Simulation summary

Task: estimate the r2SCAN meta-GGA result for Cu$_2$RhSn in P4/mmm.
Answer: elastic constant C$_{11}$ 228 GPa, elastic constant C$_{12}$ 154 GPa, elastic constant C$_{13}$ 130 GPa, elastic constant C$_{33}$ 202 GPa, elastic constant C$_{44}$ 70.4 GPa and elastic constant C$_{66}$ 83.3 GPa

Q: What does r2SCAN meta-GGA give for C$_3$Hf$_4$Zn in P6$_3$/mmc?
A: The hafnium 5d occupation number per atom is 2.9, the zinc 3d occupation number per atom is 9.9, the occupied Zn 3d band center relative to the Fermi level is -6.82 eV, the carbon 2p occupation number per atom is 3.4 and the occupied C 2p band center relative to the Fermi level is -3.26 eV.